Calculated properties

Calculations on the reaction BH2* + H* → BH* + H2(g) (elimination from an adsorbed fragment; the group's H leaves with the other site's H, and its B atom bonds to that site) at two bonded surface atoms (Ge-BH2 and Ge-H) on H-covered Ge(110) surface, apart from the reacting sites (periodic surface cell, 1.36 nm²) with HSE06-D3(BJ)//r2SCAN+rVV10 (remark: not checked against measurements; other bonds change too) yield an overall reaction energy, products separated of 1.69 eV.
Calculations on CH3CH2OH* → CH2CH2OH* + H* on Ru(0001) precovered with 2.9 tmm nm⁻² (1.02 nm² cell, tmm: trimethylenemethane) with RPBE//rev-vdW-DF2 (remark: not checked against measurements) yield an energy of reaction with all species adsorbed separately of 1.98 eV.
With RPBE//rev-vdW-DF2, we obtain for the SiH2I2* → SiHI2* + H* step on CsCl-type RuSi(110) with Ru/Si termination and a CO precoverage of 6.2 nm⁻² (cell cross-section 0.97 nm^2) (remark: not checked against measurements; it may split as it lands) an energy of reaction with all species adsorbed separately of -0.30 eV.
Calculations on the reaction Hf-N + H2 → Hf-H + H-N of one molecule with one Hf-N bond in amorphous-phase Hf2Si2O5N2 (for one representative 2.46 Å Hf–N bond, attacked Hf coordinated by 5 O and 3 N, leaving N by 1 Si and 3 Hf, at 94°, 94° and 127° to the breaking bond) with rev-vdW-DF2 on r2SCAN+rVV10 geometries (remark: the same calculation in r2SCAN+rVV10 missed its lab check on reaction energies; a learned potential made the glass; other bonds change too; the search is unsure in glasses with a metal) yield a ΔE_rxn (vs. free molecule + empty glass, negative = favourable) of 1.30 eV.
With RPBE//r2SCAN+rVV10, we obtain for the etch step (*N)2(*NH)SiCl + HCl(g) + H2O(g) → (*N)2SiCl2···*NH2 + H2O(g) (HCl adding across the Si-N back bond (to *NH), with H2O as the proton's relay) on β-Si3N4(0001) with 6.0 Cl and 6.0 NH per nm² (1.50 nm² cell) (remark: not checked against measurements; the by-product is still bonded) a relative energy of the adsorbed product state (separated reactants = 0) of 2.95 eV and a desorption energy E_des of the volatile product of -0.50 eV.
With r2SCAN+rVV10, we obtain for the etch step *OH + *OH → *O + H2O(g) (H2O forming from OH and a neighbouring OH; once the site has reacted with 2 HF) on bare (010) surface of β-Ga2O3 (supercell cross-section 1.37 nm²) (remark: not checked against measurements; the initial surface may have a lower form; the surface is metastable, as it has a lower form) a reaction energy (products separated) of 2.88 eV.
Calculations on the reaction H2O* → OH* + H* on Si-terminated IrSi(011) (axes b < a < c) precovered with 5.1 OH per nm² (cell cross-section 1.57 nm^2) with optB88-vdW//rev-vdW-DF2 (remark: not checked against measurements; the layer rearranges into a higher form than its reference, and a lower one may exist) yield an energy of reaction with all species adsorbed separately of 0.09 eV.
Calculations on loss of the CH3C(O)CHC(CH2)O ligand from adsorbed Cu(CH3C(O)CHC(CH2)O), leaving Cu* and CH3C(O)CHC(CH2)O* on Al/Cu-terminated θ-CuAl2(101) with r2SCAN+rVV10//rev-vdW-DF2 (remark: this method puts whole depositions too far uphill) yield an energy of reaction with all species adsorbed separately of -0.47 eV.
With RPBE//r2SCAN+rVV10, we obtain for the reaction Zr-O-H* + TiCl4 → Zr-O-TiCl3* + HCl (next cycle's ligand exchange; following O-H* + ZrCl4 → O-ZrCl3* + HCl and then O-ZrCl3* + H2O → O-ZrCl2(OH)* + HCl and then O-ZrCl2(OH)* + H2O → O-ZrCl(OH)2* + HCl and then O-ZrCl(OH)2* + H2O → O-Zr(OH)3* + HCl; the grafted Zr is bonded to one O and one OH of the surface) on α-cristobalite SiO2(101) with 4.9 single silanols per nm² (1.63 nm² cell) (remark: not checked against measurements; other bonds change too) a reaction energy after byproduct desorption, relative to the separated reactants of 0.32 eV, a relative energy of the adsorbed product state before desorption (separated reactants = 0) of 0.58 eV and an E_des of the gas-phase product of -0.26 eV.
With rev-vdW-DF2//r2SCAN+rVV10, we obtain for the reaction SiCl3* + H* → SiCl2* + HCl(g) (elimination from an adsorbed fragment; the group's Cl leaves with the other site's H, and its Si atom bonds to that site) at two neighbouring rebonded atoms at a step's foot (Si-SiCl3 and Si-H) on otherwise H-saturated Si(001)(2×1) containing rebonded SB steps (periodic surface cell, 4.73 nm²) (remark: not checked against measurements) an overall reaction energy, products separated of 1.88 eV.
With r2SCAN+rVV10//rev-vdW-DF2, we obtain for the reaction H2* → 2 H* on Si-terminated NiSi2(111) precovered with 15.6 Si per nm² (1.15 nm² cell) (remark: not checked against measurements) an energy of reaction with all species adsorbed separately of -0.34 eV.
Calculations on the elementary step SiBrN(CH3)2* → N(CH3)2* + SiBr* over silicon-terminated ZrSi2(021) indexed with c < a < b with RPBE//rev-vdW-DF2 (remark: not checked against measurements) yield an energy of reaction with all species adsorbed separately of -0.64 eV.
Calculations on the reaction Sn-O + NH3 → Sn-NH2 + H-O of one molecule with one Sn-O bond in amorphous-phase SnO2 (single site chosen for a low-energy product: bond length 2.04 Å, Sn under attack with 6 O neighbors, departing O with 2 Sn neighbors and a bond angle of 141°) with rev-vdW-DF2 on r2SCAN+rVV10 geometries (remark: the same calculation in r2SCAN+rVV10 missed its lab check on reaction energies; a learned potential made the glass; other bonds change too; the search is unsure in glasses with a metal) yield a ΔE_rxn (vs. free molecule + empty glass, negative = favourable) of -0.62 eV.
Calculations on the reaction GaCl2* → GaCl* + Cl* (decomposition of an adsorbed fragment; the group's Cl moves to a surface N atom that is two bonds from its site, and its Ga atom bonds to a surface Ga atom that is three or more bonds from its site) at two bonded surface atoms (Ga-H and N-GaCl2) on otherwise adsorbate-free GaN(10-10) surface (periodic surface cell, 1.32 nm²) with RPBE//r2SCAN+rVV10 (remark: not checked against measurements; the surface rearranged as it relaxed) yield a reaction energy, E(products) − E(reactants) of 2.18 eV and a reaction energy to the product at the most stable site found of -0.15 eV.
Calculations on the reaction SiHCl2* → SiHCl* + Cl* on Si/Ti-terminated Ti5Si3(0001) with optB88-vdW//rev-vdW-DF2 (remark: not checked against measurements; the program warned about an electronic state) yield an energy of reaction with all species adsorbed separately of -1.31 eV.
With rev-vdW-DF2, we obtain for the reaction SiHSiH* → 2 SiH* on Rh(100) (remark: not checked against measurements; an adsorbate has partly split) an energy of reaction with all species adsorbed separately of -0.04 eV.
Calculations on the reaction Hf(N(CH3)2)Cp(NH)* → Hf(N(CH3)2)CpN* + H* on Hf/N-terminated HfN(100) with optB88-vdW//rev-vdW-DF2 (remark: this method puts whole depositions too far uphill) yield an energy of reaction with all species adsorbed separately of 0.24 eV.
Calculations on the etch step SF4(g) → F (on 1 Al) + SF3 (on 1 O) (SF4 breaking its S-F bond) on unterminated a-Al2O3 slab (supercell cross-section 1.11 nm²) with RPBE//r2SCAN+rVV10 (remark: not checked against measurements; one patch of a glass that a learned potential made) yield a product energy minus the sum of the isolated reactant energies of -1.46 eV.
With rev-vdW-DF2, we obtain for the reaction SiH3CH3* → CH3* + SiH3* on Ni/Si-terminated NiSi(111) precovered with 8.6 CO per nm² (cell cross-section 1.16 nm^2) (remark: not checked against measurements; the surface itself rearranges; the layer rearranges into a higher form than its reference, and a lower one may exist) an energy of reaction with all species adsorbed separately of -0.44 eV.
With r2SCAN+rVV10//rev-vdW-DF2, we obtain for the reaction Mo((CH3)3CN)2(N(CH3)2)2* → Mo(CH3C(CH2)(CH3)N)((CH3)3CN)(N(CH3)2)2* + H* on Mo/Si-terminated tetragonal MoSi2(110) (remark: this method puts whole depositions too far uphill) an energy of reaction with all species adsorbed separately of -0.09 eV.
With r2SCAN+rVV10//rev-vdW-DF2, we obtain for the formation of cyclo[CCHCHCHCH]* and H* from a chemisorbed Cp ligand on Ir(100) (remark: not checked against measurements) an energy of reaction with all species adsorbed separately of 0.51 eV.
Calculations on SiH2I2* → SiH2I* + I* over Ni-terminated δ-phase Ni2Si(100) (setting b < a < c) carrying 22.9 Ni atoms nm⁻² (cell cross-section 1.05 nm^2) with r2SCAN+rVV10//rev-vdW-DF2 (remark: not checked against measurements; may include the slab's own magnetism; it may split as it lands; an adsorbed state may be short-lived) yield an energy of reaction with all species adsorbed separately of -2.74 eV.
With RPBE//rev-vdW-DF2, we obtain for splitting of chemisorbed CH3CH2CH2CH into adsorbed CH3CH2CH2C and a hydrogen adatom on Al-terminated Ni2Al3(10-11) (remark: not checked against measurements) an energy of reaction with all species adsorbed separately of -0.26 eV.
Calculations on Al(C2H5)2* dissociation into Al(C2H5)* and C2H5* on the Al/Ru-terminated RuAl(110) surface with RPBE//rev-vdW-DF2 (remark: this method puts whole depositions too far uphill) yield an energy of reaction with all species adsorbed separately of -0.24 eV.
Calculations on the Langmuir–Hinshelwood step NiCl2* + Si(CH3)3* → NiCl* + SiCl(CH3)3* on Ni(111) with rev-vdW-DF2 (remark: this method puts whole depositions too far uphill) yield an energy of reaction with all species adsorbed separately of 0.88 eV.
Calculations on the surface reaction Ta(CH3O)5(NH3)(a) → Ta(CH3O)5(NH2)(a) + H(a) on the N termination of ε-TaN(10-11) with RPBE//rev-vdW-DF2 (remark: this method puts whole depositions too far uphill) yield an energy of reaction with all species adsorbed separately of -0.17 eV.
With RPBE//rev-vdW-DF2, we obtain for the reaction CNH* → NH* + C* on Al/Cu-terminated η2-CuAl(001) (axes b < c < a) (remark: not checked against measurements) an energy of reaction with all species adsorbed separately of -0.29 eV.
With rev-vdW-DF2 on r2SCAN+rVV10 geometries, we obtain for the reaction Si-N + HCl → Si-Cl + H-N of one molecule with one Si-N bond in non-crystalline SiCN hydrogenated to 21 at.% H (cell formula Si46N32C26H28) (at one 1.79 Å Si–N bond selected for a low-energy product, attacked Si coordinated by 1 H and 3 N, leaving N by 3 Si at 89° and 120° to that bond) (remark: the same calculation in r2SCAN+rVV10 missed its lab check on reaction energies; the glass is a bond-switching model; this glass's gap and easiest reactions may be those of defects) a ΔE_rxn (vs. free molecule + empty glass, negative = favourable) of -1.35 eV.
With optB88-vdW//rev-vdW-DF2, we obtain for the reaction Mo(NH3)(PF3)* → Mo(NH3)* + PF3* on Mo/N-terminated β-Mo2N(001) (remark: this method puts whole depositions too far uphill) an energy of reaction with all species adsorbed separately of -0.17 eV.
With r2SCAN on r2SCAN+rVV10 geometries, we obtain for the reaction Zn-O + NH3 → Zn-NH2 + H-O of one molecule with one Zn-O bond in amorphous-phase InGaZnO4 (single representative site, bond length 2.01 Å, nearest neighbors 4 O for the attacked Zn and 2 Zn and 2 In for the leaving O, whose other bonds lie at 107°, 118° and 127° to the breaking bond) (remark: the same calculation in r2SCAN+rVV10 missed its lab check on reaction energies; a learned potential made the glass; other bonds change too; the search is unsure in glasses with a metal; the molecule falls apart with next to no barrier) a ΔE_rxn (vs. free molecule + empty glass, negative = favourable) of 1.69 eV.
With RPBE//rev-vdW-DF2, we obtain for the reaction Mo(C6H6)2* → Mo(C6H6)* + C6H6* on Si-terminated Mo5Si3(110) (remark: this method puts whole depositions too far uphill) an energy of reaction with all species adsorbed separately of -1.19 eV.
With rev-vdW-DF2, we obtain for the elementary step Mo(C6H6)2* → Mo(C6H6)* + C6H6* on Mo(110) at an O precoverage of 11.4 nm⁻² (cell cross-section 1.75 nm^2) (remark: this method puts whole depositions too far uphill; includes a transfer of charge that depends on the cell, and is probably overstated; the layer rearranges into a higher form than its reference, and a lower one may exist; the layer has a lower arrangement that the search missed) an energy of reaction with all species adsorbed separately of -0.94 eV.